Computed values

formula	symmetry	case	functional	remark	minimum hydrogen ion kinetic energy to reach the recoil threshold for any stable defect [eV]	minimum helium ion kinetic energy to reach the recoil threshold for any stable defect [eV]	minimum boron ion kinetic energy to reach the recoil threshold for any stable defect [eV]	minimum fluorine ion kinetic energy to reach the recoil threshold for any stable defect [eV]	minimum argon ion kinetic energy to reach the recoil threshold for any stable defect [eV]	minimum arsenic ion kinetic energy to reach the recoil threshold for any stable defect [eV]
silicon	Fd3̄m, no. 227	struck Si lattice atom, PKA coordinated by 4 Si, 144-atom supercell, 0 K, recoil direction [-0.04 -0.73 1], 35° from the direction to a bonded neighbor, impact parameter 0.6 Å with the Si atom 3.8 Å ahead	r2SCAN molecular dynamics	not checked against measurements; may be too low, as the damage wasn't relaxed; from the kinematics of one head-on collision with a free atom	194	59.5	32.4	27.0	26.8	32.8
SiGe	F4̄3m, no. 216	struck Ge lattice atom, coordination 4 Si, 144-atom box, 0 K, recoil angle ≈3° to [111] and 68° to a PKA-to-neighbor bond vector, impact parameter b = 2.1 Å for Si 4.1 Å ahead	r2SCAN molecular dynamics	not checked against measurements; from the kinematics of one head-on collision with a free atom	231	63.1	27.7	19.0	13.7	12.5
silica	-	struck Si lattice atom, α-quartz structure, bonded to 4 O, 180-atom cell at 0 K, kicked about 3° off the line of one of its bonds, away from that neighbour, 66° from pointing at a bonded neighbour, 68° from the c axis, on a line that passes 1.4 Å from the Si atom 4.7 Å ahead	r2SCAN molecular dynamics	this method missed its lab check in oxides; from the kinematics of one head-on collision with a free atom	280	85.6	46.6	38.8	38.6	47.1
silicon nitride	-	struck Si lattice atom, structure: β-Si₃N₄, coordination: 4 N, cell: 182 atoms, temperature: 0 K, knock-on direction: [-0.23 -0.31 0.54 1], angle from direction to a bonded neighbor: 41°, impact parameter: 0.8 Å to N 3.8 Å ahead	r2SCAN molecular dynamics	not checked against measurements; from the kinematics of one head-on collision with a free atom	402	123	67.0	55.9	55.5	67.8
molybdenum disulfide	-	struck Mo lattice atom, 2H polytype, bonded to 6 S, 150-atom cell at 0 K, at r2SCAN+rVV10's lattice, kicked about 3° off the line of one of its bonds, towards that neighbour, 3° from pointing at a bonded neighbour, 130° from the c axis, on a line that passes 0.1 Å from the S atom 2.4 Å ahead	r2SCAN molecular dynamics	not checked against measurements; from the kinematics of one head-on collision with a free atom	399	107	45.1	29.7	19.8	16.7
alumina	-	struck O lattice atom, structure: corundum, PKA coordination: 4 Al, cell: 190 atoms, temperature: 0 K, recoil angle to a bond axis: ~3° (away from that neighbor), angle from head-on to a bonded neighbor: 45°, angle to c axis: 60°, impact parameter: 1.0 Å (O atom 4.5 Å ahead)	r2SCAN molecular dynamics	this method missed its lab check in oxides; from the kinematics of one head-on collision with a free atom	153	53.4	35.5	34.5	41.9	59.0
germanium	Fd3̄m, no. 227	struck Ge lattice atom, PKA coordinated by 4 Ge, 144-atom supercell, 0 K, recoil direction [-0.04 -0.73 1], 35° from the direction to a bonded neighbor, impact parameter 0.6 Å with the Ge atom 4.0 Å ahead	r2SCAN molecular dynamics	not checked against measurements; from the kinematics of one head-on collision with a free atom	909	248	109	74.7	53.6	49.1